Ga3AlP2SbAs (space group Cm, #8), superlattice with a 1 + 1 repeat | r2SCAN | density: 4.482 g/cm³ | mean distance to the nearest neighbour: 2.417 Å | lattice constant a: 14.91 Å | lattice constant b: 4.005 Å | lattice constant c: 6.934 Å | β of the conventional cell: 117.7 °